Simulation summary

| Compound | Symmetry | Case | Theory | Result |
|---|---|---|---|---|
| Al2Zn | #139 | under 4 GPa | PET-OMat-S (machine-learned potential) | volume 15 Å³/atom |
| Zn2SSe | Cm | - | PBEsol | volume 21 Å³/atom |
| half-Heusler PtScSb | #216 | - | rev-vdW-DF2 | elastic constant C44 61.90 GPa; Poisson's ratio (Hill average) 0.301; longitudinal speed of sound in a polycrystal 4.512 km/s; transverse speed of sound in a polycrystal 2.405 km/s; elastic Debye temperature 288.1 K |
| Ni2Pt2SiGe3 | #6 | - | revTPSS | volume 14 Å³/atom |
| MgNiTe4 | P21/c | - | PBEsol | density of states within about 0.4 eV of the Fermi level 0.511 states/eV per atom |
| Nb2TiHfC2N2 | #156 | uniaxially strained by +2% along [11-20], zero transverse strain | AM05 | density of states within about 0.2 eV of the Fermi level 0.221 states/eV per atom; energy relative to the unstrained cell 7.089 meV/atom; uniaxial stress, positive in tension 10.42 GPa |
| Al3Nb4C6 | #194 | constrained to the Zr4Al3C6 lattice | r²SCAN | density of states within about 0.4 eV of the Fermi level 0.236 states/eV per atom |
| CoIr7Ti4 | #12 | constrained to the Sc4Ir7Co lattice | r²SCAN | density of states within about 0.4 eV of the Fermi level 1.247 states/eV per atom |
| WNiSr2S6 | #225 | - | PET-OMat-S (machine-learned potential) | formation energy -0.8 eV/atom |
| MoTi | #221 | - | PBE | formation energy 0.0 eV/atom |
| GaAlBi2 | Pmc21 | - | PBEsol | volume 32 Å³/atom |
| InRbCs2F6 | #225 | - | PBE | calculated band gap 5.6 eV |